First-principles data

YPdIn6 (space group P4/mmm) was studied in r2SCAN meta-GGA, where its mean Bader basin volume V_Bader of Y equals 21.0 Å3, its mean Bader basin volume V_Bader of Pd equals 21.5 Å3 and its mean Bader basin volume V_Bader of In equals 25.7 Å3. Within r2SCAN meta-GGA, the strontium copper germanide SrCu2Ge2 (space group I4/mmm, no. 139) is found to have a mean Bader basin volume V_Bader of Sr of 17.9 Å3, a mean Bader basin volume V_Bader of Cu of 15.5 Å3 and a mean Bader basin volume V_Bader of Ge of 21.6 Å3. Within r²SCAN+rVV10, the barium scandium chloride Ba2ScCl7 (space group P2_1/c, no. 14) is found to have a mean Bader basin volume V_Bader of Ba of 26.7 Å3, a mean Bader basin volume V_Bader of Sc of 9.5 Å3 and a mean Bader basin volume V_Bader of Cl of 30.3 Å3. intermetallic Mg2Au2Al (space group P4/mbm, no. 127) was studied in r2SCAN meta-GGA, where its mean Bader basin volume V_Bader of Mg equals 6.1 Å3, its mean Bader basin volume V_Bader of Au equals 33.6 Å3 and its mean Bader basin volume V_Bader of Al equals 13.3 Å3. Within r2SCAN meta-GGA, B6 O13 Zn4 (space group I-43m, no. 217) is found to have a mean Bader basin volume V_Bader of Zn of 10.6 Å3, a mean Bader basin volume V_Bader of B of 1.2 Å3 and a mean Bader basin volume V_Bader of O of 12.2 Å3. Cs2 P2 S6 (space group Immm, no. 71) was studied in r²SCAN+rVV10, where its mean Bader basin volume V_Bader of Cs equals 36.0 Å3, its mean Bader basin volume V_Bader of P equals 10.3 Å3 and its mean Bader basin volume V_Bader of S equals 33.1 Å3. Within r2SCAN meta-GGA, RbK(OH)Cl (space group P21/m) is found to have a mean Bader basin volume V_Bader of Rb of 27.4 Å3, a mean Bader basin volume V_Bader of K of 21.6 Å3, a mean Bader basin volume V_Bader of O of 20.8 Å3, a mean Bader basin volume V_Bader of H of 3.8 Å3 and a mean Bader basin volume V_Bader of Cl of 37.8 Å3. Sr3AsCl3 (space group Pm-3m) was studied in r²SCAN+rVV10, where its mean Bader basin volume V_Bader of Sr equals 19.7 Å3, its mean Bader basin volume V_Bader of As equals 45.2 Å3 and its mean Bader basin volume V_Bader of Cl equals 37.5 Å3. intermetallic CaCuIn3 (space group I4mm, no. 107) was studied in r2SCAN meta-GGA, where its mean Bader basin volume V_Bader of Ca equals 15.9 Å3, its mean Bader basin volume V_Bader of Cu equals 20.1 Å3 and its mean Bader basin volume V_Bader of In equals 27.4 Å3. Within r2SCAN meta-GGA, Pd6Si (space group Cmcm) is found to have a mean Bader basin volume V_Bader of Pd of 15.6 Å3 and a mean Bader basin volume V_Bader of Si of 9.7 Å3. Fe2V4O13 (space group P21/c) was studied in r²SCAN+U, where its mean Bader basin volume V_Bader of Fe equals 7.5 Å3, its mean Bader basin volume V_Bader of V equals 7.7 Å3 and its mean Bader basin volume V_Bader of O equals 16.6 Å3. the platinum zinc silicide Pt2ZnSi2 (space group C2/m, no. 12) was studied in r2SCAN meta-GGA, where its mean Bader basin volume V_Bader of Pt equals 21.4 Å3, its mean Bader basin volume V_Bader of Zn equals 13.4 Å3 and its mean Bader basin volume V_Bader of Si equals 12.0 Å3. the lanthanum silver indium fluoride LaAg2InF8 (space group P2/m, no. 10) was studied in r2SCAN meta-GGA, where its mean Bader basin volume V_Bader of Ag equals 19.2 Å3, its mean Bader basin volume V_Bader of La equals 17.9 Å3, its mean Bader basin volume V_Bader of In equals 11.2 Å3 and its mean Bader basin volume V_Bader of F equals 13.4 Å3. Within r2SCAN meta-GGA, Ag1 Cu2 O10 S2 (space group C2/m, no. 12) is found to have a mean Bader basin volume V_Bader of Ag of 18.4 Å3, a mean Bader basin volume V_Bader of Cu of 8.3 Å3, a mean Bader basin volume V_Bader of S of 3.5 Å3 and a mean Bader basin volume V_Bader of O of 13.6 Å3. the europium rhodium aluminum germanide Eu2RhAl4Ge2 (space group I4/mmm, no. 139) was studied in r2SCAN meta-GGA, where its mean Bader basin volume V_Bader of Eu equals 21.3 Å3, its mean Bader basin volume V_Bader of Rh equals 37.0 Å3, its mean Bader basin volume V_Bader of Al equals 9.2 Å3 and its mean Bader basin volume V_Bader of Ge equals 32.8 Å3. Within r²SCAN+rVV10, CsEr2Ag3Te5 (space group Cmcm) is found to have a mean Bader basin volume V_Bader of Cs of 36.8 Å3, a mean Bader basin volume V_Bader of Ag of 22.9 Å3, a mean Bader basin volume V_Bader of Er of 17.0 Å3 and a mean Bader basin volume V_Bader of Te of 39.3 Å3.